formula  space group  system  theory  remark  substitution energy [eV]
trigonal SrCaCu₂As₂  P3̄m1  Te_As, 1-in-8 replacement  SevenNet-0 (machine-learned potential)  -  -0.15
monoclinic CdZn₂SeTe₂  Cm  P_Te (next to 2 Cd and 2 Zn), 1-in-12 replacement  DFT (PBEsol)  -  1.08
tetragonal Ta₄V₃Rh  P4/mmm  Ti_V (site 3 of 3), 1-in-12 replacement  mBEEF  doubtful: it includes the strain energy of another functional's geometry  0.46
orthorhombic RhIn₅  Pmma  Pb_In (site 2 of 4), 1-in-20 replacement  MS-B86bl  doubtful: it includes the strain energy of another functional's geometry  0.12
rhombohedral Ba₂AuO₂Cl  R3̄m  I_Cl, 1-in-7 replacement  BEEF-vdW  doubtful: it includes the strain energy of another functional's geometry  1.22
triclinic VNb₄O₁₂  P1  Mo_Nb (site 2 of 4), 1-in-8 replacement  DFT (PBEsol)  -  2.97
orthorhombic Ru₃PtAl₄  Pmmm  Ga_Al (next to 6 Al, 2 Pt and 6 Ru), 1-in-16 replacement  r2SCAN+D3(BJ)-ATM+SOC  doubtful: it includes the strain energy of another functional's geometry  0.82
zinc silicate-V  -  Cu_Si, 1-in-4 replacement  r2SCAN-L  doubtful: it includes the strain energy of another functional's geometry  8.08
face-centered cubic iridium  -  Mo_Ir, 1-in-27 replacement  DFT (PBEsol)  -  -1.56
ThOPo  P4/nmm  I substituting for Po, 1 in 8  DFT (PBEsol)  -  -0.41
hexagonal CaZn₂Ga₃  P6/mmm  Al_Zn, 1-in-12 replacement  DFT (PBEsol)  -  0.23
TiAu4Zn3  P4/mmm  Cd substituting for Au, 1 in 16  HSE06 hybrid DFT  doubtful: it relaxed to a cell whose proportions differ from the given one's by over 8%  0.57
Mg2TiO4  Pbam  Nb substituting for Ti, 1 in 4  r2SCAN+D3(BJ)  -  1.96
rhombohedral LaZrN₂  R3̄m  Pb_Zr, 1-in-7 replacement  optB86b-vdW  doubtful: it includes the strain energy of another functional's geometry  5.91
hexagonal Pd₃Au₃Ga₂  P6̄2m  Ni_Pd, 1-in-9 replacement  r2SCAN meta-GGA  -  0.76
trigonal GeBi₄STe₆  P3̄m1  Br_Te (site 3 of 3), 1-in-18 replacement  DFT-LDA  -  -0.46
orthorhombic Li₇AuN₂  Cmmm  C_N, 1-in-12 replacement  SevenNet-0 (machine-learned potential)  -  3.53
monoclinic Ag₅Al₆  C2/m  Cd_Al (next to 2 Ag and 10 Al), 1-in-18 replacement  r2SCAN+SOC  doubtful  0.61
orthorhombic Ca₂Ir₃PtSi₄  C222  Ga_Si (site 2 of 3), 1-in-12 replacement  DFT (PBEsol)  -  0.58
Au2ZnAt4  P-42m  Pt substituting for Au, 1 in 8  DFT (PBEsol)  -  1.25
Mg2CdZn3Te6  P1  Au substituting for Mg (site 2 of 2), 1 in 4  r2SCAN meta-GGA  -  2.66
tetragonal HfMoO₄  I4₁/amd  Sb_Mo, 1-in-4 replacement  DFT (PBEsol)  -  1.49
hexagonal ZrCuGa  P6̄m2  Hf_Zr (site 1 of 2), 1-in-12 replacement  DFT (PBEsol)  -  0.13
Sb2CrS6  P-1  P substituting for S (next to 1 Cr and 2 Sb), 1 in 24  rVV10  -  1.39